Q: What does HSE06 (VASP) give for O* on strained Sc(0001) (ε = -2.5%)?
A: The oxygen adsorption energy (θ = 1/4 ML) is -6.57 eV, the differential O adsorption energy from 1/4 to 1/2 ML is -6.67 eV, the E_ads(O) from 1/2 to 1 ML is -6.57 eV and the adsorption-induced work-function shift ΔΦ at θ = 1/4 ML is -0.22 eV.

Task: estimate the PET-MAD (a learned potential) result for an oxygen adlayer on Al(111) with the second metal layer replaced by Re.
Answer: oxygen adsorption energy (θ = 1/4 ML) -5.62 eV, differential O adsorption energy from 1/4 to 1/2 ML -5.43 eV, E_ads(O) from 1/2 to 1 ML -6.46 eV and perpendicular O–substrate stretch at θ = 1/4 ML 383 cm^-1

Q: What does PET-MAD (a learned potential) give for oxygen chemisorbed on a one-atom-thick titanium overlayer on the (0001) face of osmium?
A: The oxygen adsorption energy (θ = 1/4 ML) is -6.33 eV, the differential O adsorption energy from 1/4 to 1/2 ML is -6.25 eV, the E_ads(O) from 1/2 to 1 ML is -5.70 eV and the perpendicular O–substrate stretch at θ = 1/4 ML is 541 cm^-1.

Q: What does r2SCAN (VASP, free layers: 2, k points: 12, layers: 4, spin orbit: False) give for oxygen adsorbed on Hf(0001)?
A: The oxygen adsorption energy (θ = 1/4 ML) is -6.55 eV, the adsorption-induced work-function shift ΔΦ at θ = 1/4 ML is -0.36 eV and the perpendicular O–substrate stretch at θ = 1/4 ML is 462 cm^-1.

Q: What does HSE06 (VASP) give for O* on strained Cu(111) (ε = +6%)?
A: The oxygen adsorption energy (θ = 1/4 ML) is -1.23 eV, the differential O adsorption energy from 1/4 to 1/2 ML is -0.262 eV, the E_ads(O) from 1/2 to 1 ML is 1.30 eV and the adsorption-induced work-function shift ΔΦ at θ = 1/4 ML is 0.93 eV.

Q: What does PET-MAD (a learned potential) give for O adsorbed on monolayer Pt on Os/Ta(110)?
A: The oxygen adsorption energy (θ = 1/4 ML) is -2.56 eV, the differential O adsorption energy from 1/4 to 1/2 ML is -1.27 eV, the E_ads(O) from 1/2 to 1 ML is -0.112 eV and the perpendicular O–substrate stretch at θ = 1/4 ML is 414 cm^-1.

Q: What does PET-MAD (a learned potential) give for oxygen on a monolayer of Li on Mg(0001)?
A: The oxygen adsorption energy (θ = 1/4 ML) is -5.69 eV, the differential O adsorption energy from 1/4 to 1/2 ML is -6.13 eV, the E_ads(O) from 1/2 to 1 ML is -6.53 eV and the perpendicular O–substrate stretch at θ = 1/4 ML is 251 cm^-1.

Task: estimate the the mean of r2SCAN and BEEF-vdW result for oxygen chemisorbed on a one-atom-thick rhenium overlayer on the (0001) face of osmium.
Answer: oxygen adsorption energy (θ = 1/4 ML) -3.45 eV, differential O adsorption energy from 1/4 to 1/2 ML -3.32 eV, E_ads(O) from 1/2 to 1 ML -3.02 eV, adsorption-induced work-function shift ΔΦ at θ = 1/4 ML -0.017 eV, perpendicular O–substrate stretch at θ = 1/4 ML 537 cm^-1 and layer inversion energy for the two outermost layers under adsorbed oxygen 0.27 eV atom⁻¹

Task: estimate the BEEF-vdW (Quantum ESPRESSO) result for O* on strained Pd(111) (ε = +1.5%).
Answer: oxygen adsorption energy (θ = 1/4 ML) -1.18 eV, differential O adsorption energy from 1/4 to 1/2 ML -0.689 eV, adsorption-induced work-function shift ΔΦ at θ = 1/4 ML 0.63 eV and perpendicular O–substrate stretch at θ = 1/4 ML 401 cm^-1

Task: estimate the RPA (GPAW) result for O* on strained Ir(111) (ε = +3%).
Answer: oxygen adsorption energy (θ = 1/4 ML) -1.78 eV

Q: What does the mean of r2SCAN and BEEF-vdW give for oxygen on Pt(111)?
A: The oxygen adsorption energy (θ = 1/4 ML) is -1.06 eV, the differential O adsorption energy from 1/4 to 1/2 ML is -0.527 eV, the E_ads(O) from 1/2 to 1 ML is 0.598 eV, the perpendicular O–substrate stretch at θ = 1/4 ML is 461 cm^-1 and the layer inversion energy for the two outermost layers under adsorbed oxygen is 0.00 eV atom⁻¹.

Task: estimate the PET-MAD (a learned potential) result for O* on strained Re(0001) (ε = -1%).
Answer: oxygen adsorption energy (θ = 1/4 ML) -4.79 eV, differential O adsorption energy from 1/4 to 1/2 ML -4.68 eV, E_ads(O) from 1/2 to 1 ML -3.81 eV and perpendicular O–substrate stretch at θ = 1/4 ML 539 cm^-1

Task: estimate the PET-MAD (a learned potential) result for O on Sc–Al–Sc(0001) under -2.5% strain.
Answer: oxygen adsorption energy (θ = 1/4 ML) -7.75 eV, differential O adsorption energy from 1/4 to 1/2 ML -7.30 eV, E_ads(O) from 1/2 to 1 ML -7.36 eV and perpendicular O–substrate stretch at θ = 1/4 ML 407 cm^-1

Task: estimate the PET-MAD (a learned potential) result for oxygen chemisorbed on a one-atom-thick platinum overlayer on the (111) face of palladium.
Answer: oxygen adsorption energy (θ = 1/4 ML) -1.93 eV, differential O adsorption energy from 1/4 to 1/2 ML -1.21 eV, E_ads(O) from 1/2 to 1 ML 0.00147 eV and perpendicular O–substrate stretch at θ = 1/4 ML 452 cm^-1

Q: What does PET-MAD (a learned potential) give for O on Mo–V–Mo(110) under -4.5% strain?
A: The oxygen adsorption energy (θ = 1/4 ML) is -4.92 eV, the differential O adsorption energy from 1/4 to 1/2 ML is -4.48 eV, the E_ads(O) from 1/2 to 1 ML is -3.84 eV and the perpendicular O–substrate stretch at θ = 1/4 ML is 520 cm^-1.

Q: What does PET-MAD (a learned potential) give for O on Pt–Ir–Pt(111) under +2.5% strain?
A: The oxygen adsorption energy (θ = 1/4 ML) is -2.22 eV, the differential O adsorption energy from 1/4 to 1/2 ML is -1.67 eV, the E_ads(O) from 1/2 to 1 ML is -0.788 eV and the perpendicular O–substrate stretch at θ = 1/4 ML is 424 cm^-1.

Q: What does r2SCAN (our DFT code) give for O adsorbed on monolayer Fe on Cu(111) under -3% strain?
A: The oxygen adsorption energy (θ = 1/4 ML) is -3.22 eV, the differential O adsorption energy from 1/4 to 1/2 ML is -2.45 eV, the E_ads(O) from 1/2 to 1 ML is -1.57 eV and the adsorption-induced work-function shift ΔΦ at θ = 1/4 ML is 0.21 eV.

Task: estimate the PET-MAD (a learned potential) result for O on Pt–Os–Pt(111) under +0.5% strain.
Answer: oxygen adsorption energy (θ = 1/4 ML) -1.89 eV, differential O adsorption energy from 1/4 to 1/2 ML -1.12 eV, E_ads(O) from 1/2 to 1 ML -0.307 eV and perpendicular O–substrate stretch at θ = 1/4 ML 419 cm^-1

Q: What does r2SCAN (VASP) give for O* on strained Mo(110) (ε = +9%)?
A: The oxygen adsorption energy (θ = 1/4 ML) is -4.16 eV, the differential O adsorption energy from 1/4 to 1/2 ML is -4.06 eV, the E_ads(O) from 1/2 to 1 ML is -3.56 eV and the perpendicular O–substrate stretch at θ = 1/4 ML is 467 cm^-1.

Q: What does the mean of r2SCAN and BEEF-vdW give for O adsorbed on monolayer Pt on Re/Ta(110)?
A: The oxygen adsorption energy (θ = 1/4 ML) is -1.63 eV, the differential O adsorption energy from 1/4 to 1/2 ML is -0.507 eV, the E_ads(O) from 1/2 to 1 ML is 0.495 eV, the perpendicular O–substrate stretch at θ = 1/4 ML is 407 cm^-1 and the layer inversion energy for the two outermost layers under adsorbed oxygen is -0.47 eV atom⁻¹.

Q: What does BEEF-vdW (Quantum ESPRESSO, free layers: 2, k points: 12, layers: 4) give for O adsorbed on monolayer Re on W/V(110) under +3% strain?
A: The oxygen adsorption energy (θ = 1/4 ML) is -3.18 eV, the differential O adsorption energy from 1/4 to 1/2 ML is -3.04 eV, the E_ads(O) from 1/2 to 1 ML is -2.47 eV, the adsorption-induced work-function shift ΔΦ at θ = 1/4 ML is 0.19 eV and the perpendicular O–substrate stretch at θ = 1/4 ML is 501 cm^-1.

Q: What does the mean of r2SCAN and BEEF-vdW give for oxygen on Tc(0001)?
A: The oxygen adsorption energy (θ = 1/4 ML) is -3.60 eV, the differential O adsorption energy from 1/4 to 1/2 ML is -3.36 eV, the E_ads(O) from 1/2 to 1 ML is -2.78 eV, the adsorption-induced work-function shift ΔΦ at θ = 1/4 ML is 0.33 eV, the perpendicular O–substrate stretch at θ = 1/4 ML is 506 cm^-1 and the layer inversion energy for the two outermost layers under adsorbed oxygen is 0.00 eV atom⁻¹.

Q: What does PET-MAD (a learned potential) give for O adsorbed on monolayer Al on Ru/Os(0001)?
A: The oxygen adsorption energy (θ = 1/4 ML) is -5.20 eV, the differential O adsorption energy from 1/4 to 1/2 ML is -5.25 eV, the E_ads(O) from 1/2 to 1 ML is -5.95 eV and the perpendicular O–substrate stretch at θ = 1/4 ML is 411 cm^-1.

Task: estimate the PET-MAD (a learned potential) result for O on Ru–Pd–Ru(0001) under +6% strain.
Answer: oxygen adsorption energy (θ = 1/4 ML) -4.63 eV, differential O adsorption energy from 1/4 to 1/2 ML -3.79 eV, E_ads(O) from 1/2 to 1 ML -3.08 eV and perpendicular O–substrate stretch at θ = 1/4 ML 375 cm^-1

Task: estimate the PET-MAD (a learned potential) result for oxygen on a monolayer of Ir on Ir on Ni(111) at +4% strain.
Answer: oxygen adsorption energy (θ = 1/4 ML) -2.86 eV, differential O adsorption energy from 1/4 to 1/2 ML -1.98 eV, E_ads(O) from 1/2 to 1 ML 0.0311 eV and perpendicular O–substrate stretch at θ = 1/4 ML 567 cm^-1

Task: estimate the r2SCAN (VASP, four layers) result for O adsorbed on monolayer Ti on Ir/Pt(111) under +0.6% strain.
Answer: oxygen adsorption energy (θ = 1/4 ML) -6.98 eV and adsorption-induced work-function shift ΔΦ at θ = 1/4 ML 0.15 eV

Q: What does r2SCAN (our DFT code, free layers: 2, k points: 12, layers: 6) give for O* on strained Ag(111) (ε = +6.5%)?
A: The oxygen adsorption energy (θ = 1/4 ML) is -0.844 eV and the adsorption-induced work-function shift ΔΦ at θ = 1/4 ML is 1.1 eV.

Task: estimate the r2SCAN (VASP) result for O* on strained Lu(0001) (ε = +3%).
Answer: oxygen adsorption energy (θ = 1/4 ML) -6.67 eV, differential O adsorption energy from 1/4 to 1/2 ML -6.61 eV, E_ads(O) from 1/2 to 1 ML -6.49 eV and adsorption-induced work-function shift ΔΦ at θ = 1/4 ML 0.13 eV

Q: What does BEEF-vdW (Quantum ESPRESSO, free layers: 2, layers: 4) give for O adsorbed on monolayer Pt on Os/Ir(111) under +4% strain?
A: The oxygen adsorption energy (θ = 1/4 ML) is -0.784 eV, the differential O adsorption energy from 1/4 to 1/2 ML is -0.286 eV, the E_ads(O) from 1/2 to 1 ML is 0.622 eV and the perpendicular O–substrate stretch at θ = 1/4 ML is 403 cm^-1.

Task: estimate the r2SCAN (our DFT code, free layers: 2, k points: 12, layers: 6, vacuum ang: 18) result for O* on strained Ru(0001) (ε = -2.5%).
Answer: oxygen adsorption energy (θ = 1/4 ML) -2.96 eV and adsorption-induced work-function shift ΔΦ at θ = 1/4 ML 0.13 eV

Task: estimate the PET-MAD (a learned potential) result for oxygen on a monolayer of Ni on Cu(111) at -3% strain.
Answer: oxygen adsorption energy (θ = 1/4 ML) -3.71 eV, differential O adsorption energy from 1/4 to 1/2 ML -2.58 eV, E_ads(O) from 1/2 to 1 ML -0.817 eV and perpendicular O–substrate stretch at θ = 1/4 ML 550 cm^-1

Q: What does PET-MAD (a learned potential) give for oxygen on a monolayer of Be on Ir(111) at -1.4% strain?
A: The oxygen adsorption energy (θ = 1/4 ML) is -6.39 eV, the differential O adsorption energy from 1/4 to 1/2 ML is -5.59 eV, the E_ads(O) from 1/2 to 1 ML is -6.12 eV and the perpendicular O–substrate stretch at θ = 1/4 ML is 573 cm^-1.